When a (110) slab of TaPt8 intermetallic (space group I4/mmm) (17.7 Å thick layer) is calculated with r2SCAN, the DOS within ~0.2 eV of EF is 0.905 states/eV per atom.
We ran PBEsol+DMFT on Ni2ZnAl2 intermetallic (space group P4/mbm) and found that its largest lasting magnetic moment of any d shell in the paramagnetic regime is 0.021 μ_B and its largest instantaneous d-shell moment m_inst is 0.901 μ_B.
We ran r2SCAN on a (101) slab of Zr2TiGa2 intermetallic (space group P4/mbm) (11.6 Å thick layer) and found that its net magnetic moment μ is 0.41 Bohr magnetons per atom.
We ran PBEsol on a (11-20) slab of SrCaCu2P2 (strontium calcium copper phosphide) (space group P-3m1) (6.0 Å thick layer) and found that its surface energy is 1.20 J/m².
When Ag2AlF5 (silver aluminum fluoride) (space group Immm) is calculated with PBEsol, the bulk modulus K is 73 GPa.
We ran r2SCAN+rVV10 on vanadium replacing tellurium in tellurium dioxide (space group C2/c) (1 out of 8) and found that its net spin magnetization integrated over the cell is 1 μ_B and its largest local magnetic moment (spin contribution) is 0.799 μ_B.
When a (110) slab of Ti4Rh5Al intermetallic (space group P4/mmm) (8.2 Å thick layer) is calculated with r2SCAN+SOC, the work function Φ is 4.33 eV.
We ran PET-OMat-S (machine-learned potential) on silver replacing zinc in AuCu2Zn intermetallic (space group Pmm2) (1 out of 8) and found that its ΔE_sub is 0.47 eV.
We ran LDA on the (100) surface of Np2Pt2In (space group P4/mbm) (3.8 Å film) (remark: not the ground state) and found that its net magnetic moment μ is 1.68 Bohr magnetons per atom.
When tin arsenide (space group P63/mmc) is calculated with r2SCAN+D3(BJ), the volume per atom is 23.8 Å^3/atom.
We ran PBEsol on MgTi2C (space group R-3m) and found that its lowest zone-centre optic mode frequency (negative when imaginary) is 118.6 1/cm.
When In3GaSb3As (space group Pm) is calculated with PBEsol, the formation energy from the elements is -0.03 eV per atom.
When a neutral O interstitial in SrMg4La (space group F-43m) (24-atom cell) is calculated with PBEsol, the DOS within ~0.4 eV of EF is 0.791 states/eV per atom.
When Te4O6ClF3 (space group P1) is calculated with HSE06+D3, the mean nearest-neighbor distance dNN(Cl) is 2.388 Å.
When oxygen replacing fluorine (next to 1 Mg and 2 Mn) in MgMnF4 (magnesium manganese fluoride) (space group P21/c) (1 out of 24) is calculated with r2SCAN, the calculated HOMO-LUMO energy gap ΔEHL is 1.032 eV.
When molybdenum replacing niobium in Ag3NbS2Se2 (space group Cmm2) (1 out of 4) is calculated with PBEsol+SOC, the net spin magnetization integrated over the cell is 0.998 μ_B, the largest local magnetic moment (spin contribution) is 0.732 μ_B and the maximum magnitude of the site-projected orbital moment is 0.048 μ_B.
When a neutral nickel-on-aluminum antisite defect (next to 6 Al, 1 Ni, 3 Pt and 4 Ru) in Ru2PtNiAl4 intermetallic (space group R-3m) (32 atoms per supercell) is calculated with SG4 (remark: doubtful: the average over energy may be far from the value at the Fermi level itself, and can even change the other way), the DOS within ~0.4 eV of EF is 0.410 states/eV per atom.
We ran PBEsol on cobalt replacing silicon in vanadium disilicide (space group P3212) (1 out of 18) and found that its ΔE_sub is 1.33 eV.
When NaAg3ZrSe2S2 (space group Cmm2) is calculated with GAM, the orientationally averaged electronic relative permittivity εr,∞ is 4.730 and the polarization-averaged long-wavelength refractive index is 2.175.
We ran PBEsol on a neutral tantalum vacancy defect in TaNbRu4Co2 intermetallic (space group P4/mmm) (32-atom host supercell, chemical potentials taken from the elemental phases) and found that its E_f is 4.77 eV.
When a (010) slab of Ba3Pd2Ga2 intermetallic (space group Immm) (9.8 Å thick layer) is calculated with HSE06 (remark: doubtful: it includes the strain energy of another functional's geometry), the surface energy is 0.58 J/m².
When Sn2SiGe3 (space group P1) is calculated with HSE06, the calculated width of the largest electronic gap close to EF is 0.215 eV and the calculated HOMO-LUMO energy gap ΔEHL is 0.215 eV.
We ran r2SCAN on a (100) slab of Pd5Au2Sb (palladium gold antimonide) (space group I4/mmm) (10.2 Å thick layer) and found that its nearest-neighbor distance averaged over all atoms is 2.739 Å, its slab thickness d between the centres of the outermost atoms is 8.236 Å and its shortest nearest-neighbor distance is 2.654 Å.
When the (010) surface of Rh5Sn (space group C2/m) (5.8 Å film) is calculated with MVS, the DOS within ~0.2 eV of EF is 1.688 states/eV per atom.